First-principles data

Formula  Space group  System  Functional  Remark  Migration barrier (in all three dimensions) [eV]  Top of the highest hop in which the guest moves (above the lowest guest-vacancy pair) [eV]
cubic ZrC  Fm-3m, #225  platinum diffusion by exchange with a vacancy, on C's site, paired with a vacancy of C  r2SCAN  not checked against measurements; activation energies built on it missed their lab check  3.49  1.83